First-principles data

Within PBEsol + SOC + Landauer transport, Sn at the Σ5 (210)[001] symmetric tilt grain boundary in bcc W (substituting for W, 1.11 solute atoms per nm²) (remark: the same calculation in r2SCAN missed its lab check on pure metals' clean boundaries; may not be converged) is found to have a solute-induced increase in specific grain boundary resistance of 0.080 fΩ m², a Sharvin-corrected specific resistance of 1.67 fΩ m², an average probability of electron reflection of 57.0 % and a Landauer–Büttiker conductance per unit area of 0.3405 ×10¹⁵ S/m².
Sn on the Ni site at the Σ3 (111)[1-10] symmetric tilt grain boundary of CsCl-type NiAl (number of solute atoms per unit GB area = 1.76 nm⁻²) was studied in r2SCAN + Landauer transport (remark: this method missed its lab check on pure metals' clean boundaries; may not be converged), where its solute-induced increase in specific grain boundary resistance equals 0.129 fΩ m², its Sharvin-corrected specific resistance equals 0.828 fΩ m², its average probability of electron reflection equals 47.2 % and its Landauer–Büttiker conductance per unit area equals 0.5703 ×10¹⁵ S/m².